{"compound": "HfV2S3Se3", "space_group": "P3m1", "method": "rVV10", "formation energy per atom [eV atom⁻¹]": -0.99}
{"compound": "Br6 Na2 P1 Tl1", "space_group": "R-3, #148", "method": "DFT-PBEsol", "remark": "without LO-TO splitting", "highest-frequency Γ mode without LO–TO splitting [cm⁻¹]": 263}
{"compound": "Ag1 Ga1 Ge1 Se4", "space_group": "I-4, #82", "system": "+2.4% uniaxial deformation along [100]", "method": "vdW-DF-C09", "energy relative to the unstrained structure [meV/atom]": 1.245, "uniaxial stress (tension positive) [GPa]": 0.698}
{"compound": "hafnium oxide", "space_group": "P4_2/nmc, #137", "system": "+1% uniaxial deformation along [110]", "method": "DFT-r2SCAN", "theoretical energy band gap [eV]": 5.22, "experiment": "unstrained HfO2 (phase not stated): band gap = 5.68 eV (approximate value)"}